Simulation summary

Crystal	System	Theory	Remark	Equilibrium trap charge state with E$_{F}$ at E$_{v}$ of Si [e]	Most stable charge state for a Fermi level at the Si conduction-band edge [e]
Si monovacancy near the interface between SiO$_{2}$ and Si(110)	2.9 Å into the Si from interface 1, Si coordination 4	HISS	one site in one model; shallow levels aren't counted; a nearby site is lower; a lower state of another sort isn't counted	1	-1